Calculated properties

HSE12 gives a (111) film of TaH2 (about 10 Å thick, with O for the outermost H) a computed band gap of 0.0 eV.

BEEF-vdW gives La$_{2}$IrAgZn (P$\bar{1}$) a DOS near E$_{F}$ (about ±0.4 eV) of 0.711 states/eV per atom.

r2SCAN predicts that Al substituting for Fe in MnFeGe (Pmmn) (1 in 8) has a DOS near E$_{F}$ (about ±0.4 eV) of 0.520 states/eV per atom, an electron spin polarization in an energy window around E$_{F}$ of -26.50 %, a cell spin magnetic moment of 41.04 Bohr magnetons and a largest atomic spin magnetic moment of 3.408 Bohr magnetons.

EAM (force field) predicts that Zr$_{2}$Co$_{3}$Al (P6$_{3}$/mmc) has a volume of 15 Å³/atom.

HLE17 gives a neutral N vacancy (next to 4 Hf and 2 Nb) in Hf4NbC2N3 (C2/m) (30-atom cell) a DOS near E$_{F}$ (about ±0.4 eV) of 0.333 states/eV per atom.

LDA predicts that CaAg2Ga (Pnma) has a DOS near E$_{F}$ (about ±0.4 eV) of 0.370 states/eV per atom.

PET-OMat-S (machine-learned potential) predicts that the (11-20) surface of YCuSi (P-6m2) (4.1 Å film) has a surface energy per unit area of 1.5 J/m².

HSEsol predicts that the (001) surface of Pb$_{8}$Te (I4/mmm) (5.0 Å thick film) (remark: doubtful) has a DOS near E$_{F}$ (about ±0.2 eV) of 0.164 states/eV per atom.

PBEsol gives a substitutional strontium impurity at the rhodium site in WRh$_{3}$ (P6$_{3}$/mmc) (Sr doping level: 16.7%) a DOS near E$_{F}$ (about ±0.4 eV) of 0.750 states/eV per atom.

r2SCAN predicts that the (001) surface of Ta4Mo3 (C2/m) (14.1 Å film) has a surface energy per unit area of 3.3 J/m².

HSE06 gives the (110) surface of Ba4CaAg (P4/mmm) (11.6 Å film) a DOS near E$_{F}$ (about ±0.2 eV) of 1.074 states/eV per atom.

PBEsol+DMFT predicts that a substitutional gold impurity at the palladium site in Pd$_{2}$NiZn (Fm$\bar{3}$m) (1-in-16 replacement) has a maximum long-time d-shell magnetic moment in the paramagnetic phase of 0.827 Bohr magnetons and a largest instantaneous d-shell moment m$_{inst}$ of 1.023 Bohr magnetons.

r2SCAN predicts that Sn3SiO8 (P-4m2) (remark: doubtful: the cell and its end members may not have kept one structure) has a ΔH$_{mix}$ relative to SiO$_{2}$ (Fd$\bar{3}$m) and SnO$_{2}$ (Fd$\bar{3}$m) of 26.85 meV atom⁻¹.

PBEsol predicts that neutral antisite vanadium on the indium sublattice in V$_{2}$Ru$_{3}$In (P4/mmm) (24 atoms/cell) has a DOS near E$_{F}$ (about ±0.4 eV) of 1.096 states/eV per atom, an electron spin polarization in an energy window around E$_{F}$ of 3.74 %, a cell spin magnetic moment of 0.600 Bohr magnetons and a largest atomic spin magnetic moment of 0.382 Bohr magnetons.

r2SCAN gives a substitutional sodium impurity at the magnesium site in karrooite (magnesium dititanate) (1-in-6 replacement) a unit-cell edge length a of 3.724 Å, a b lattice parameter of 9.811 Å, a unit cell dimension c of 10.06 Å, an average bond length at the dopant site (6 nearest neighbors) of 2.216 Å and a relative variation of the volume per atom of 1.183 %.

r2SCAN predicts that a substitutional nickel impurity at the copper site in K$_{2}$CuP (Cmcm) (1-in-8 replacement) has a substitutional energy of 0.5 eV.

PBEsol gives MgZnSi$_{2}$Sb$_{2}$As$_{2}$ (C2) a hole effective mass m$_{h}$* harmonically averaged over directions of 0.145 m_0, an isotropic shear modulus μ (Hill approximation) of 28.11 GPa, a polycrystalline Young's modulus (Hill) of 72.55 GPa, a highest Γ-point phonon frequency of the simulation cell of 360.2 1/cm, a ΔH$_{mix}$ relative to MgSiSbAs (I212121) and ZnSiSbAs (I212121) of 11.91 meV atom⁻¹ and a ν$_{VRH}$ of 0.290.

SevenNet-l3i5 (machine-learned potential) gives a neutral barium vacancy defect in Ba$_{2}$RhIr$_{3}$Sn$_{4}$ (P$\bar{4}$m2) (30-atom cell, chemical potentials of the pure elements) an E$_{f}$ of 2.9 eV.

r2SCAN predicts that Ga substituting for Sn in chalcopyrite ZnSnAs2 (I-42d) (1 in 8) has a substitutional energy of -0.1 eV.

HSE12 predicts that a film with its surfaces parallel to the (101) planes of LaPdBi$_{2}$ (about 8 Å thick, orientation given in the ordered crystal's axes, with lead in place of the outermost bismuth) has a computed band gap of 0.0 eV.

r2SCAN gives LaCuAu$_{2}$ (Cmcm) a compression modulus of 84 GPa.

LAK predicts that the (11-20) surface of HfTeH2 (R3m) (10.6 Å film) has an E$_{vac}$ − E$_{CBM}$ of 3.7 eV.

r2SCAN predicts that the (11$\bar{2}$0) surface of LaTlSeTe (R3m) (6.7 Å thick film) has an E$_{vac}$ − E$_{CBM}$ of 3.1 eV.

r2SCAN gives neutral antisite zirconium on the palladium sublattice (8-fold site) in Mg$_{3}$ZrPd$_{4}$ (P4/mmm) (32 atoms/cell) an average outward displacement of the defect's nearest neighbors of 0.171 Å and a largest atomic shift in the host crystal of 0.218 Å.